Computed values

Task: estimate the r2SCAN+rVV10 result for the reaction O-H* + B(NMe2)3 → O-B(NMe2)2* + HNMe2 (first ligand exchange) on hydroxylated Al<sub>2</sub>O<sub>3</sub>(0001) of the α phase, with 15.3 bridging OH groups per nm² (simulation cell of area 1.37 nm²).
Answer: saddle-point distance R(H···N) of the bond formed in the reaction 1.05 Å, saddle-point distance R(B···O) of the bond formed in the reaction 2.10 Å, TS bond length of the scissile O-H bond 2.29 Å and TS bond length of the scissile B-N bond 1.63 Å

Task: estimate the r2SCAN+rVV10 result for the reaction O-H* + Sn(NMe2)4 → O-Sn(NMe2)3* + HNMe2 (first ligand exchange) on hydroxylated monoclinic ZrO2(-111), with 2.3 terminal OH, 2.3 bridging OH and 2.3 H2O per nm² (1.33 nm² cell).
Answer: TS distance between the H and N atoms that become bonded 1.29 Å, TS distance between the Sn and O atoms that become bonded 2.14 Å, TS bond length of the O–H bond that is cleaved 1.21 Å, TS bond length of the Sn–N bond that is cleaved 2.14 Å and lower limit of the transition-state imaginary frequency 671 cm^-1

Task: estimate the r2SCAN+rVV10 result for the reaction Ge-O-H* + Sn(NMe2)4 → Ge-O-Sn(NMe2)3* + HNMe2 (next cycle's ligand exchange; following O-H* + GeCl4 → O-GeCl3* + HCl and then O-GeCl3* + H2O → O-GeCl2(OH)* + HCl and then O-GeCl2(OH)* + H2O → O-GeCl(OH)2* + HCl and then O-GeCl(OH)2* + H2O → O-Ge(OH)3* + HCl; the grafted Ge is bonded to one O of the surface) on α-cristobalite SiO2(101) with 4.9 single silanols per nm² (1.63 nm² cell).
Answer: saddle-point distance R(H···N) of the bond formed in the reaction 1.38 Å, saddle-point distance R(Sn···O) of the bond formed in the reaction 2.50 Å, TS bond length of the scissile O-H bond 1.14 Å, TS bond length of the scissile Sn-N bond 2.12 Å and lower limit of the transition-state imaginary vibrational frequency 523 cm^-1